{"formula": "(110) Cr5W2 surface", "sg": "C2/m", "case": "8.0 Å slab", "xc": "GGA-PBE", "remark": "doubtful: it includes the strain energy of another functional's geometry", "surface energy [J/m²]": 3.45}
{"formula": "SnSi3O8", "sg": "Cmmm", "case": "point defect V_O⁰ (next to 3 Si), supercell of 24 atoms", "xc": "GGA-PBEsol", "calculated widest gap near the Fermi level [eV]": 2.203, "calculated gap between filled and empty levels [eV]": 2.203}
{"formula": "KO (potassium peroxide)", "sg": "P-62m", "case": "point defect N_O (site 1 of 2), site fraction 1/18", "xc": "GGA-PBE", "substitution energy [eV]": 3.19}
{"formula": "GaTiCl6", "sg": "R3", "xc": "rVV10", "lattice constant a [Å]": 6.209, "lattice constant c [Å]": 17.17, "density [g/cm³]": 2.870, "mean distance to the nearest neighbour [Å]": 2.418, "mean spacing of the layers [Å]": 5.724}
{"formula": "NaLiNb2Br12", "sg": "Pc", "case": "sheet, 2 layers", "xc": "GGA-PBE", "remark": "doubtful", "electron effective mass [electron masses]": 1.65}
{"formula": "Ge4Si", "sg": "C2/m", "xc": "GGA-PBE", "shortest distance between two atoms other than H [Å]": 2.431}
{"formula": "vacancy-ordered double perovskite cesium hexachlorostannate", "case": "point defect Sn_i⁰, 36-atom host supercell, chemical potentials taken from the elemental phases", "xc": "SevenNet-0+D3(BJ) (machine-learned potential)", "formation energy [eV]": 0.09}
{"formula": "Bi2SrO4", "case": "atomically thin sheet", "xc": "HSEsol", "ionization energy [eV]": 5.67}
{"formula": "MoWO6", "sg": "P4mm", "xc": "PBE0", "calculated widest gap near the Fermi level [eV]": 1.922, "calculated gap between filled and empty levels [eV]": 1.922}
{"formula": "PTaO4", "sg": "Cmmm", "xc": "GGA-PBEsol", "volume [Å³ per atom]": 9.5}
{"formula": "Ge2N2O", "sg": "Imm2", "xc": "HSE", "calculated band gap [eV]": 3.84}
{"formula": "AlAs", "sg": "Pa-3", "xc": "PBE0", "calculated widest gap near the Fermi level [eV]": 1.617, "calculated gap between filled and empty levels [eV]": 1.617, "measured": "AlAs (F-43m): band gap 2.17 eV (298 K)"}
{"formula": "MoSTe", "sg": "Cm", "xc": "PET-OMAD-S+D3(BJ) (machine-learned potential)", "formation energy [eV per atom]": -0.64}
{"formula": "AlCo2Ta", "sg": "P4/mmm", "xc": "GGA-PBEsol", "lattice constant a [Å]": 2.777, "lattice constant c [Å]": 6.468}
{"formula": "CoRh", "sg": "R-3m", "xc": "GGA-PBEsol", "volume [Å³ per atom]": 12.3}
{"formula": "Ge15Si", "sg": "Pm", "case": "point defect V_Ge⁰ (site 14 of 15), supercell of 32 atoms, under germanium-rich conditions", "xc": "PET-MAD-S 1.6 (machine-learned potential)", "formation energy [eV]": 2.48}
{"formula": "TiWC2", "case": "(11-20)-oriented film, approximately 8 Å thick, {110} in cubic notation, with zirconium replacing the outermost titanium", "xc": "GGA-PBEsol", "mean distance to the nearest neighbour [Å]": 2.084, "height between the outermost atoms [Å]": 6.310, "distance from a replaced site to the nearest atom of the rest of the film [Å]": 2.189}
{"formula": "AlInN2", "sg": "P3m1", "case": "point defect V_Al⁰ (site 2 of 2), supercell of 32 atoms", "xc": "r²SCAN0", "remark": "doubtful: the moment doesn't fit the electron count, so bands are partly filled on this k-mesh", "calculated widest gap near the Fermi level [eV]": 2.011, "calculated gap between filled and empty levels [eV]": 0.000, "net spin moment of the cell [μB]": 2, "largest spin moment on one atom [μB]": 0.477, "measured": "Al0.5In0.5N (alloy, wurtzite, P63mc): optical gap 2.56 eV (film, sputtered on sapphire, degenerate n-type 10^20-10^21 cm-3, Burstein-Moss shifted)"}
{"formula": "(0001) corundum-type gallium oxide surface", "case": "4.5 Å slab", "xc": "GGA-PBEsol", "mean distance to the nearest neighbour [Å]": 1.824, "distance between the film's outermost nuclei [Å]": 2.787, "shortest distance between two atoms [Å]": 1.786}
{"formula": "Cd2ZnMg2O5", "sg": "Cm", "xc": "GGA-PBEsol", "formation energy [eV per atom]": -1.77}
{"formula": "PbSO3", "sg": "P21/m", "case": "(010) surface, 5.3 Å film", "xc": "HSE06@PBE", "ionization energy [eV]": 6.93}
{"formula": "ThGe2 (thorium digermanide)", "case": "(001)-oriented film, approx. thickness 10 Å, Sc instead of the outermost Th", "xc": "HSEsol", "remark": "doubtful: this k-mesh is coarse for a metal", "work function [eV]": 3.96}
{"formula": "HfNBr", "sg": "Pmmn", "case": "sheet, 2 layers", "xc": "PET-OMAD-S+D3(BJ) (machine-learned potential)", "cleavage energy [J/m²]": 0.41}
{"formula": "(110) fluorite-type lanthanum dihydride surface", "case": "9.9 Å slab", "xc": "GGA-PBEsol", "work function [eV]": 1.86}